Calculations on ordered Cd₀.₂₅Mg₀.₂₅Zn₀.₅S (space group P4̄2m, tetragonal) with vdW-DF yield a hole mass (harmonic mean over directions) of 0.460 m_e.

With r2SCAN meta-GGA, we obtain for KAlF4 (space group I-4m2) a hole mass (harmonic mean over directions) of 3.576 m_e.

With PBEsol+D3(BJ), we obtain for ordered In₀.₅Ga₀.₅P₀.₅As₀.₅ (space group Pmm2, orthorhombic) ((1+1) SL) a hole mass (harmonic mean over directions) of 0.088 m_e, a shear modulus (Hill average) of 37.05 GPa, a Young's modulus (Hill average) of 94.89 GPa, a Poisson's ratio (Hill average) of 0.281, a Vickers hardness (empirical estimate) of 5.595 GPa and a longitudinal speed of sound in a polycrystal of 4.895 km/s.

With DFT (PBEsol), we obtain for ordered Ba₀.₅Sr₀.₅Hf₀.₅Zr₀.₅O₃ (space group F4̄3m, cubic) ((1+1) SL) (remark: doubtful) a hole mass (harmonic mean over directions) of 1.192 m_e.

With DFT (PBE), we obtain for ordered TiNiSi₀.₅Ge₀.₅ (space group R3m, rhombohedral) ((1+1) SL) a hole mass (harmonic mean over directions) of 0.960 m_e.

With DFT-LDA, we obtain for ZrCl₄ (zirconium(IV) chloride) (space group P2/c, monoclinic) (remark: doubtful) a hole mass (harmonic mean over directions) of 1.400 m_e.

With DFT (PBEsol), we obtain for ordered Si₀.₅Ge₀.₅O₂ (space group F4̄3m, cubic) ((1+1) SL) (remark: doubtful) a hole mass (harmonic mean over directions) of 1.695 m_e.

With WC, we obtain for CaMg₂Sb₂ (space group P3̄m1, trigonal) a hole mass (harmonic mean over directions) of 0.206 m_e.

With DFT (PBEsol), we obtain for LaAgO2 (space group R-3m) (remark: doubtful) a hole mass (harmonic mean over directions) of 1.265 m_e.

Calculations on Ag2GaAlSe4 (space group I-4) with DFT (PBEsol) yield a hole mass (harmonic mean over directions) of 0.217 m_e.

Calculations on ordered In₀.₅Ga₀.₅AlO₃ (space group Pm, monoclinic) ((2+2) SL) with r2SCAN meta-GGA (remark: doubtful) yield a hole mass (harmonic mean over directions) of 1.488 m_e.

Calculations on SnPtSe₂S₂ (space group P2₁/m, monoclinic) ((2+2) SL) with rev-vdW-DF2 yield a hole mass (harmonic mean over directions) of 0.430 m_e.

Calculations on ordered ThNBr₀.₅Cl₀.₅ (space group P2₁/m, monoclinic) ((2+2) SL) with DFT (PBEsol) (remark: doubtful) yield a hole mass (harmonic mean over directions) of 1.121 m_e.

Calculations on CsSnBr₂Cl (space group P4/mmm, tetragonal) with MS2 yield a hole mass (harmonic mean over directions) of 0.065 m_e.

Calculations on ordered Hg₀.₅Mg₀.₅Se (space group P6₃mc, hexagonal) with MS2 yield a hole mass (harmonic mean over directions) of 0.171 m_e.

With DFT (PBEsol), we obtain for ordered Hf₀.₅Zr₀.₅SnO₄ (space group C222, orthorhombic) (remark: doubtful) a hole mass (harmonic mean over directions) of 2.048 m_e.

Calculations on cubic barium titanium oxide with DFT (PBE) (remark: doubtful) yield a hole mass (harmonic mean over directions) of 1.143 m_e.

With DFT (PBE), we obtain for defect chalcopyrite mercury gallium sulfide (space group I4̄, tetragonal) a hole mass (harmonic mean over directions) of 0.393 m_e.

Calculations on ordered In₀.₅Al₀.₅As₀.₅P₀.₅ (space group Pmm2, orthorhombic) with DFT (PBEsol) yield a hole mass (harmonic mean over directions) of 0.177 m_e.

With r2SCAN meta-GGA, we obtain for ZnGeAsP (space group P4̄, tetragonal) ((2+2) SL) a hole mass (harmonic mean over directions) of 0.163 m_e.

Calculations on Sr2ZrTiO6 (space group P4/mmm) (2 + 2 superlattice) with r2SCAN meta-GGA (remark: doubtful) yield a hole mass (harmonic mean over directions) of 1.415 m_e.

Calculations on ordered Al₀.₅In₀.₅BN₂ (space group P3m1, trigonal) ((1+1) SL) with RPBE yield a hole mass (harmonic mean over directions) of 0.833 m_e.

With PW91, we obtain for cubic perovskite strontium titanium oxide (remark: doubtful) a hole mass (harmonic mean over directions) of 1.159 m_e.

Calculations on ScTaO4 (space group Cmmm) with r2SCAN meta-GGA yield a hole mass (harmonic mean over directions) of 2.080 m_e.

With DFT (PBE), we obtain for LiAlS₂ (lithium aluminum disulfide) (space group P3m1, trigonal) (remark: doubtful) a hole mass (harmonic mean over directions) of 0.985 m_e.

With DFT (PBE), we obtain for ordered Mg₀.₅Zn₀.₂₅Cd₀.₂₅Te (space group P4̄m2, tetragonal) ((1+1) SL) a hole mass (harmonic mean over directions) of 0.291 m_e.

Calculations on Cd₂SeSO₈ (space group Amm2, orthorhombic) ((1+1) SL) with DFT (PBE) yield a hole mass (harmonic mean over directions) of 1.786 m_e.

With DFT (PBEsol), we obtain for KLaHf₂O₆ (space group Pmm2, orthorhombic) (remark: doubtful) a hole mass (harmonic mean over directions) of 1.764 m_e.

Calculations on rock-salt strontium monoselenide with r²SCAN+D3(BJ) yield a hole mass (harmonic mean over directions) of 0.468 m_e.

Calculations on ScInAlGaO₆ (space group R3, rhombohedral) ((1+1) SL) with DFT (PBEsol) (remark: doubtful) yield a hole mass (harmonic mean over directions) of 2.518 m_e.

Calculations on ordered Sn₀.₂₅Ge₀.₂₅Si₀.₅O₂ (space group Pm, monoclinic) ((2+2) SL) with r2SCAN meta-GGA yield a hole mass (harmonic mean over directions) of 1.426 m_e.

Calculations on HfZrSnSiO8 (space group I-4m2) (1 + 1 superlattice) with r2SCAN meta-GGA (remark: doubtful) yield a hole mass (harmonic mean over directions) of 3.655 m_e.